DFT results

## α-cristobalite SiO2(101) with 4.9 F per nm², etch step (*O)3SiF + CHF3(g) → (*O)2SiF2 + *OCHF2 (CHF3 breaking the Si-O back bond), 1.63 nm² cell
HSE06-D3(BJ)//r2SCAN+rVV10 results
calculated gap between the highest occupied and lowest unoccupied levels of the thin slab before reaction, including surface states: 8.23 eV
pre-reaction highest occupied energy level of the slab with respect to vacuum: -10.3 eV
slab LUMO energy vs. vacuum before the reaction step: -2.07 eV
calculated band gap of the thin slab at the transition state, including surface states: 3.61 eV
calculated Eg of the thin slab with adsorbed products, surface states included: 8.29 eV